Calculated properties

- Sr<sub>3</sub>LiPd<sub>3</sub> (Cmcm, no. 63), shear strain of +3.6% between the [010] and [100] directions: PBEsol N(E) within ~0.4 eV of E<sub>F</sub> 0.421 states/eV per atom, total energy per atom referenced to zero strain 2.343 meV per atom, shear stress component 0.851 GPa